formula & space group & system & theory & remark & result \\
\hline
D019 WCo$_3$ & P6$_3$/mmc, #194 & (0001) face & r2SCAN meta-GGA & - & surface energy 2.8 J/m^2 \\
Sn2NbTe6 & P63/mmc & - & r²SCAN+rVV10 & the magnetic order is undecided & total magnetic moment per atom 0.1 μ_B/atom \\
NiIn$_2$SnO$_6$ (nickel indium tin oxide) & P2$_1$/c, #14 & - & r²SCAN+U & - & largest atom-resolved magnetic moment 1.69 Bohr magnetons; magnetization 0.00 T; energy of the lowest non-ferromagnetic order relative to the ferromagnetic state -2.2 meV per magnetic atom \\
Ta$_2$ReSi (tantalum rhenium silicide) & P4$_2$/nbc, #133 & (100) face & r2SCAN meta-GGA & - & workfunction 4.0 eV \\
V4O9(OH) & Aem2 & - & r²SCAN+U & - & shear modulus 30 GPa; modulus of elasticity 75 GPa \\
Li$_3$CaAgSeI$_4$ & P3m1, #156 & - & r2SCAN meta-GGA & - & ΔE$_f$ -1.3 eV/atom \\
Ca-Ta-Ni compound CaTa$_2$Ni$_4$ & I4/mmm, #139 & - & r2SCAN meta-GGA & - & V/N 15 Å³/atom \\
La$_2$SiN$_2$S$_2$ & P2$_1$, #4 & - & r²SCAN+rVV10 & - & V/N 19 Å³/atom \\
Rb$_6$As$_2$TeSe$_3$S$_4$ & P$\bar{1}$, #2 & - & HSE06 hybrid DFT & - & total magnetic moment per atom 0.0 μ_B/atom \\
Lu-Ni-Bi compound Lu$_3$Ni$_3$Bi$_4$ & I$\bar{4}$3d, #220 & - & r2SCAN meta-GGA & - & total magnetic moment per atom 0.0 μ_B/atom \\
PbFe$_4$TeO$_9$ & Pmc2$_1$, #26 & - & r2SCAN meta-GGA & - & E(lowest collinear) − E(spin spiral) 19.6 meV per magnetic atom \\
B$_3$N$_3$I$_2$ & C2, #5 & - & r²SCAN+rVV10 & - & V/N 18 Å³/atom \\
CaRu$_2$Se$_5$ (calcium ruthenium selenide) & Pmn2$_1$, #31 & - & r2SCAN meta-GGA & - & V/N 20 Å³/atom \\
CaIrO$_3$F & Pc, #7 & - & r2SCAN meta-GGA & - & V/N 13 Å³/atom \\
NiCoScF$_7$ (nickel cobalt scandium fluoride) & C222$_1$, #20 & - & r²SCAN+U & - & calculated direct band gap 3.91 eV \\
Ba-Cr-Fe compound BaCr$_5$Fe$_3$ & Amm2, #38 & - & r2SCAN meta-GGA & - & V/N 18 Å³/atom \\